DFT results

Within DFT-LDA, oxygen-deficient Al-doped rutile TiO₂ (2 Ti-site Al and 1 O vacancy in 8 f.u.) (most energetically favorable configuration examined, (101) film epitaxially constrained to the IrO₂ lattice, symmetry P1) (remark: not checked against measurements; the film keeps a shear from its dopants' order) is found to have a strain applied to the film plane via the basal-plane lattice parameter (tension positive) of -1.42 % and an in-plane misfit strain from the c lattice constant (tensile positive) of 7.26 %.